Computed values

Task: estimate the the study of adsorption in BEEF-vdW (on RPBE's structures) result for the (110) surface of Pd5Se4 (P42/m).
Answer: BEEF-vdW ensemble uncertainty in the C adsorption energy 0.24 eV, BEEF-vdW ensemble spread in ΔE_ads(CH3) 0.12 eV and Bayesian error estimate (BEEF-vdW) for the difference in carbon and CH3 adsorption energies 0.28 eV